Simulation summary

With r2SCAN+rVV10, we obtain for polar orthorhombic (Pca21) ZrO2 with Sn on 6.25% of the cation sites ((111) film at +2% biaxial strain, one quasi-random Zr30Sn2O64 cell, uniform polarization reversal through the tetragonal structure) (remark: this method missed its lab check; real films switch at far lower fields) an ideal coercive field from the steepest point of the switching energy profile, forward of 7.1 MV/cm and an intrinsic coercive field for backward switching, from the steepest slope of the energy path of 7.6 MV/cm.